Simulation summary

Crystal & Symmetry & System & Method & Remark & Result \\
\hline
α-quartz silica & P3₂21 & Sn substitutional on Si adjacent to a P substitutional on Si, lowest-energy configuration for each charge state & HSE06 & the supercell may bias an open shell's anisotropy; not checked against measurements & minimum principal component of the elastic dipole tensor for q = 0 (positive = expansive) -1.6 eV; intermediate eigenvalue of the elastic dipole tensor in charge state 0 (positive for lattice expansion) 3.0 eV; largest principal value of the elastic dipole tensor in charge state 0 (positive for lattice expansion) 8.9 eV \\
parallel bilayer of CdI2-type ZnBr2 midway between AbC AbC and AbC BcA stacking & - & site letters run upward through the stack, cations lowercase and anions uppercase & HSE06-D3(BJ) on r²SCAN+rVV10 geometries & not checked against measurements; sensitive to the layer spacing, which this method didn't relax & bilayer energy minus that of the AbC AbC stacking sequence 14.01 meV per unit cell \\
clean GaAs(110) & - & reaction Si2H6(g) → SiH3* + SiH3* (dissociative adsorption; SiH3 goes to the Ga atom and SiH3 to the As atom) at two top atoms that face each other across a trough (bare Ga and bare As), 1.35 nm² cell & transition-state theory on ωB97M-V//r²SCAN+rVV10 & r2SCAN+rVV10 missed its lab check on barriers & common logarithm of the barrier-crossing frequency per free site, in s⁻¹, from the gas at 1 Torr and 400 °C -6.8; common logarithm of the barrier-crossing frequency per free site, in s⁻¹, from the gas at 1 Torr and 550 °C -5.2; common logarithm of the barrier-crossing frequency per free site, in s⁻¹, from the gas at 1 Torr and 700 °C -4.2; log₁₀ of the first-order rate constant for reaction from the adsorbed state, in s⁻¹, at 400 °C -0.6; log₁₀ of the first-order rate constant for reaction from the adsorbed state, in s⁻¹, at 550 °C 1.7; log₁₀ of the first-order rate constant for reaction from the adsorbed state, in s⁻¹, at 700 °C 3.3 \\
zinc-blende silicon carbide & - & Mg substitutional on C, neutral, Mg relaxed off-center, resembling a vacancy-interstitial pair & r2SCAN & - & Mg off-site displacement Δr 1.35 Å \\
silicon (100) surface in the 2×1 reconstruction with one chlorine atom bonded to each dimer atom & - & Al atom (in CH4Al; bonded to H and C, and to 2 Cl of the surface) of reacted AlHMe2 (split into CH4AlCl (with Cl from the slab, on Cl) and CH3 (on Si)), areal coverage of 0.85 per square nanometer & PBEsol ΔSCF on r²SCAN+rVV10 geometries & not checked against measurements; other products may be lower & core-level Al 2p3/2 binding-energy shift (relative to Al bonded to H and 2 C in gaseous AlHMe2) -1.08 eV \\
titanium nitride & Fm-3m & cleavage fracture on a (100) plane decorated with Si_N substitutional defects, Si at 2.79 atoms per nm² = 1 per 4 primitive cells of the plane, no net charge, fracture between atomic planes spaced 2.12 Å, Ti+N-terminated on both sides & r²SCAN+rVV10 on r²SCAN geometries & not checked against measurements & change in relaxed cleavage energy per silicon atom (energy of segregation from the crystal to the cleaved surface, negative means embrittlement) -4.38 eV; relative change in relaxed cleavage energy compared with the pristine crystal -54.8 %; relaxed work of separation W_sep (both surfaces combined) 1.616 J m⁻² \\
cluster of 5 Ag atoms on W(110) precovered with 0.5 ML of O at threefold sites in a (2×1) pattern & - & minimum-energy configuration found, non-reacted with the surface & RPBE & the same calculation in r2SCAN+rVV10 missed its lab check; a larger cell may hold a lower, longer shape; a cluster fell apart in this method; the flat form isn't level & Eb = [n E_adatom/slab − E_cluster/slab − (n − 1) E_slab]/n 0.04 eV; detachment energy of one atom to an isolated adatom 0.06 eV; formation energy per metal atom (reference: bulk metal) 0.36 eV; cohesive energy per atom of the adsorbed cluster, including its bonding to the surface, vs. free atoms (positive = bound) 1.66 eV; energy to split into supported clusters of 3 and 2 atoms -0.19 eV \\
gaseous RhCl(PF3)2 & - & name: chlorobis(trifluorophosphine)rhodium & G0W0@ωB97X-D3(BJ)//ωB97X-D3(BJ) & not checked against measurements & BE of occupied level 7 (levels counted from the highest, degeneracies grouped) 12.4 eV; BE of occupied level 8 (levels counted from the highest, degeneracies grouped) 14.6 eV; BE of occupied level 9 (levels counted from the highest, degeneracies grouped) 14.7 eV; BE of occupied level 10 (levels counted from the highest, degeneracies grouped) 16.5 eV; BE of occupied level 11 (levels counted from the highest, degeneracies grouped) 16.9 eV; BE of occupied level 12 (levels counted from the highest, degeneracies grouped) 17.2 eV \\